HSE predicts that ScRhGe [P-62m] (-1.6% uniaxial strain along [11-20]) has a calculated band gap of 0.00 eV.